Computed values

Within DD-PBE0 on HSE06 geometries, the point defect Tc_Al in alpha-Al₂O₃ (space group No. 167) (charge +2, spin 1, about C1 symmetry, nucleus: O with 1 Tc at 1.87 Å and 3 Al at 1.91 to 2.11 Å, 1.87 Å from the atom with the most spin) (remark: the sign means little, as η is near 1) is found to have a ¹⁷O NQCC of 3.25 MHz. Within r2SCAN on HSE06 geometries, the Ge_Zr-Ge_Zr complex in m-O₂Zr (charge -1, spin 1/2, about C1 symmetry, nucleus: O with 1 Ge at 1.84 Å and 2 Zr at 2.07 to 2.15 Å, 1.84 Å from the atom with the most spin) (remark: this charge is never the stable one) is found to have a ¹⁷O NQCC of -3.63 MHz and a spin density integrated over the atom's Voronoi cell of 0.080 electrons. The N_O-N_O complex in ferroelectric orthorhombic HfO₂ (charge +1, spin 1/2, on the O site with 3 Hf at a mean 2.10 Å and the O site with 3 Hf at a mean 2.10 Å, about C1 symmetry, nucleus: O with 4 Hf at 2.14 to 2.25 Å, 3.0 Å from the atom with the most spin) was studied in r2SCAN on HSE06 geometries (remark: the electron may be partly the host's own), where its ¹⁷O NQCC equals -1.23 MHz and its spin density integrated over the atom's Voronoi cell equals 0.009 electrons.